DFT results

PET-OMAD-S (machine-learned potential) gives Al$_2$InP$_2$Sb [Imm2] a compression modulus of 66 GPa. SevenNet-0 (machine-learned potential) predicts that Mn$_4$NbTi$_3$ [Fmmm] has a compression modulus of 217 GPa. GGA-PBEsol predicts that GaBa$_2$O$_4$ [I4/mmm] has a compression modulus of 98 GPa. PET-OMat-S (machine-learned potential) predicts that InGa3NAs3 [P3m1] has a compression modulus of 62 GPa. r²SCAN gives ZnHg$_2$BeTe$_4$ [P$\bar{4}$m2] a compression modulus of 47 GPa. GGA-PBEsol gives Li2Ba7Cd2P12O40 [P-1] a compression modulus of 39 GPa. GGA-PBEsol predicts that AlCo$_3$Ti$_2$ [P4/mmm] has a compression modulus of 180 GPa. r2SCAN+D3(BJ) predicts that SnZrS$_4$ [C2/m] (in the ZrTiS$_4$ lattice) has a compression modulus of 60 GPa. GGA-PBEsol predicts that AlHf$_3$N [Cmcm] has a compression modulus of 161 GPa. Experimentally, AlHf3N (phase not stated) has a bulk modulus of 149 GPa (ceramic). HSE06 gives NiMnSe$_2$O$_8$ [P$\bar{3}$m1] (remark: not the ground state) a compression modulus of 91 GPa. PET-OMAD-S (machine-learned potential) gives SnIn$_3$Ag$_{12}$ [Im$\bar{3}$m] a compression modulus of 98 GPa. PET-OMAD-S (machine-learned potential) gives Au$_4$B [R$\bar{3}$m] a compression modulus of 150 GPa. PET-MAD-S 1.6 (machine-learned potential) gives Sc2TaC2 [C2/c] a compression modulus of 121 GPa. r²SCAN predicts that Cs2Sr2PAs [P4mm] has a compression modulus of 20 GPa. EAM (force field) predicts that Al$_5$Co$_2$Ta [I4/mmm] (remark: doubtful: it relaxed to a cell whose proportions differ from the given one's by over 8%) has a compression modulus of 122 GPa. MACE-MPA-0+D3(BJ) (machine-learned potential) gives Ir$_4$Sb$_4$TeS$_3$ [R3] a compression modulus of 161 GPa. MACE-MPA-0 (machine-learned potential) gives GaCo$_6$Fe$_5$ [Cmmm] a compression modulus of 206 GPa. revPBE0 predicts that K2UO4 [Cmmm] has a compression modulus of 36 GPa. PET-MAD-S 1.6 (machine-learned potential) gives Pb4SSe2Te [Cccm] a compression modulus of 46 GPa. PET-OMat-S (machine-learned potential) gives ZnMgSrSi$_2$ [I$\bar{4}$] a compression modulus of 53 GPa. SevenNet-l3i5 (machine-learned potential) gives Lu$_2$AsSb [R$\bar{3}$m] a compression modulus of 72 GPa. r²SCAN gives Zr4HfVN6 [C2/m] a compression modulus of 158 GPa. EAM (force field) predicts that Pt$_3$CoFe$_4$ [P4/mmm] has a compression modulus of 161 GPa. GGA-PBEsol predicts that ZnCd$_2$Mg$_2$Te$_5$ [Imm2] has a compression modulus of 41 GPa. CHGNet 0.3.0 (machine-learned potential) gives Cr$_2$Ca$_3$O$_7$ [I4/mmm] (remark: not the ground state) a compression modulus of 122 GPa. PET-OMAD-S (machine-learned potential) gives RuAlNb [Pmma] a compression modulus of 176 GPa. PET-OMAD-S (machine-learned potential) predicts that IrSr$_2$ [C2/m] has a compression modulus of 31 GPa. GGA-PBEsol gives Ru$_3$Ge [P6$_3$/mmc] a compression modulus of 280 GPa. SevenNet-l3i5+D3(BJ) (machine-learned potential) gives LiO$_2$Cl [P4$_2$/ncm] a compression modulus of 17 GPa. r2SCAN+D3(BJ) gives Pt$_3$TaS$_3$Se$_5$ [P3m1] a compression modulus of 45 GPa. PET-OMat-S (machine-learned potential) predicts that MgSc2Co [P4/mmm] has a compression modulus of 62 GPa. WC gives Al$_2$ZnTa [I$\bar{4}$m2] a compression modulus of 138 GPa.